Computed values

[GGA-PBEsol] BiAuRb2 (space group Cmcm), point defect Pt_Au, 1 in 8 (remark: doubtful: the moment doesn't fit the electron count, so bands are partly filled on this k-mesh): net spin magnetisation per cell = 0.759 μB, max. atomic spin moment ms = 0.178 μB
[r2SCAN+SOC] AlB2-type VB2, point defect Ga_B, 1 in 16 (remark: doubtful: it includes the strain energy of another functional's geometry): energy of substitution = 4.29 eV
[r²SCAN] BiSrCs (space group P4/nmm): calculated maximum bandgap in the neighbourhood of the Fermi energy = 1.235 eV, calculated gap between the highest occupied and lowest unoccupied levels = 1.235 eV
[DFT-LDA] PtSn3S8 (space group R-3m), free-standing 2D crystal, 1 layer: E_vac − E_VBM = 6.64 eV
[DD-r2SCANH] LaHCl2 (space group P6_3/mmc): calculated maximum bandgap in the neighbourhood of the Fermi energy = 6.953 eV, calculated gap between the highest occupied and lowest unoccupied levels = 6.953 eV
[optPBE-vdW] Pb6STe5 (space group P-3m1), (10-10) surface, 3.9 Å film: E_vac − E_VBM = 4.61 eV
[r²SCAN] SnGe6Si9 (space group Pm), Pb substituting for Si (site 1 of 9), 1 in 18: unit-cell parameter a = 6.878 angstrom, b = 3.972 angstrom, cell length c = 13.13 angstrom, average of the 4 shortest interatomic distances from the doping site = 2.605 angstrom, change in cell volume per atom = 2.391 %
[N12] Al5Ni2Rh2Ir(11-20) surface (space group R3m), 6.2 Å film: work function φ = 4.62 eV
[DFT-LDA] Al3TiSc4 (space group P4/mmm): density of states within about 0.4 eV of the Fermi energy = 0.875 states/eV per atom, spin polarisation in the vicinity of the Fermi level = 6.38 %, max. atomic spin moment ms = 1.558 μB
[HISS+SOC] Mo4TiS8Se2, free-standing 2D crystal (remark: doubtful): E_vac − E_VBM = 6.11 eV
[r²SCAN] Cu2NiTi, (001)-cut slab, about 10 Å thick ({001} on the underlying tetragonal axes), with Ag for the outermost Cu: density of states within about 0.2 eV of the Fermi energy = 0.520 states/eV per atom
[AM05] δ-Ni2Al3 (space group P-3m1), point defect Li_Ni, 1 in 12: density of states within about 0.4 eV of the Fermi energy = 0.288 states/eV per atom
[HISS] half-Heusler BiNiZr: calculated VBM–CBM gap = 0.00 eV
[GGA-PBEsol] Al2Ag2Se3Te (space group C2) (remark: doubtful): static dielectric constant κ = 10.0
[HSE] Pd3PtNi6 (space group Pm): calculated VBM–CBM gap = 0.00 eV
[DFT-LDA] Ga2Fe6B (space group P-62m): net magnetization = 1.36 μB per atom
[WC] B-Ta2O5, point defect Se_Ta, 1 in 12: net spin magnetisation per cell = 0.956 μB, max. atomic spin moment ms = 0.117 μB
[r²SCAN] In5GaAs2Sb4 (space group P1): unit-cell parameter a = 4.484 angstrom, b = 8.980 angstrom, cell length c = 9.994 angstrom
[rVV10] W3TaS7Te (space group P1), point defect Br_S (site 3 of 7), 1 in 14: density of states within about 0.4 eV of the Fermi energy = 0.224 states/eV per atom
[r²SCAN] NbTaZr4Si4 (space group P4/m): V/N = 17.7 Å³ per atom
[r²SCAN] ScNi6Ge4 (space group P-6m2), Si substituting for Ge (9-fold site), 1 in 12: unit-cell parameter a = 6.728 angstrom, cell length c = 3.633 angstrom, average of the 9 shortest interatomic distances from the doping site = 2.316 angstrom, change in cell volume per atom = -0.746 %
[r²SCAN] Cu3Zn (space group Pm-3m), Li substituting for Cu, 1 in 24: unit-cell parameter a = 3.633 angstrom, average of the 12 shortest interatomic distances from the doping site = 2.580 angstrom, change in cell volume per atom = 0.213 %
[HSE] FeBi2SnO6 (space group P21/c), (010) surface, 6.0 Å film: ⟨dNN⟩ = 2.033 angstrom, slab thickness between the outermost nuclei = 4.976 angstrom, smallest interatomic separation = 1.966 angstrom
[PET-MAD-S 1.6 (machine-learned potential)] Sc5YS6(010) surface (space group C2/m), 16.5 Å film: surface energy per unit area = 1.19 J m⁻²